Simulation summary

Task: estimate the DFT-HSE06 result for C5H5BrClN [Pca21].
Answer: calculated least direct gap 4.06 eV and calculated band gap with spin-orbit coupling 4.06 eV

Task: estimate the DFT-r2SCAN result for SnMgAg2S4 [I-4].
Answer: electron density of states mass 0.21 m_e, effective density of conduction states at 300 K 2.5e+18 per cm³, distance to the next conduction band 1.74 eV, hole mass 1.2 m_e, hole density of states mass 1.4 m_e and effective density of valence states at 300 K 4e+19 per cm³

Q: What does DFT-r2SCAN give for Ga3ZnCu [P-1]?
A: The mean Bader basin volume (Cu) is 15.8 Å³, the mean Bader basin volume (Zn) is 16.9 Å³ and the mean Bader basin volume (Ga) is 18.2 Å³.

Task: estimate the r2SCAN+rVV10 result for Al2InRbBr8 [R-3].
Answer: electron density of states mass 0.51 m_e, effective density of conduction states at 300 K 9.1e+18 per cm³, distance to the next conduction band 0.64 eV, hole mass 3.9 m_e, hole density of states mass 10 m_e and effective density of valence states at 300 K 8e+20 per cm³

Task: estimate the r2SCAN+U result for Cr2LiF6 [Pc].
Answer: electron mass (at 20° from c) 8.5 m_e, electron mass (at 20° from the normal to the bc plane) 10 m_e and electron mass (along b) 23 m_e

Task: estimate the DFT-r2SCAN result for antiperovskite SnCa3N.
Answer: field gradient Vzz (Ca) -8.14 ×10²¹ V/m², field gradient's asymmetry (Ca) 0.00, quadrupole coupling size (Ca) 8.03 MHz, highest NQR line (Ca) 1.72 MHz, field gradient Vzz (Sn) 0.00 ×10²¹ V/m² and field gradient Vzz (N) 0.00 ×10²¹ V/m²

Q: What does DFT-r2SCAN give for Al2CaSiO6 [C2/c]?
A: The calculated least direct gap is 5.33 eV.

Q: What does DFT-r2SCAN give for SnY3S6 [Cmc21]?
A: The states at the Fermi level is 0.12 per eV per atom.

Q: What does DFT-HSE06 give for Li2NpPuBr8 [P-1]?
A: The calculated band gap is 2.59 eV.

Q: What does DFT-HSE06 give for CoCs3F5 [I4/mcm]?
A: The sizes of the largest moments within atomic spheres (Co) is 2.52 μB.

Q: What does DFT-r2SCAN give for SnZnAg5 [P4/mmm]?
A: The wavelength (dip in reflectance) is 460 nm and the reflectance (dip in reflectance) is 48 %.

Q: What does DFT-r2SCAN give for Y2Ir4Ga3Ge [P-4m2]?
A: The elastic constant (C11) is 206 GPa, the elastic constant (C12) is 129 GPa, the elastic constant (C13) is 138 GPa, the elastic constant (C33) is 208 GPa, the elastic constant (C44) is 27.3 GPa and the elastic constant (C66) is 37.8 GPa.